{"formula": "KNaVO₃", "sg": "C2/c, No. 15", "xc": "r²SCAN+U", "magnetisation μ_0M [T]": 0.14}
{"formula": "La₂FeGa₂Ge₄", "sg": "I4/mmm, No. 139", "xc": "r2SCAN", "volume [Å³ per atom]": 20.2}
{"formula": "BaAsSe2", "sg": "C2", "xc": "r²SCAN+rVV10", "formation energy per atom [eV/atom]": -1.24}
{"formula": "MnFe₁₄Al", "sg": "Cmmm, No. 65", "xc": "r2SCAN", "d_NN(Fe–Fe) [Å]": 2.43, "shortest Fe–Al distance [Å]": 2.50, "shortest Mn–Fe distance [Å]": 2.50}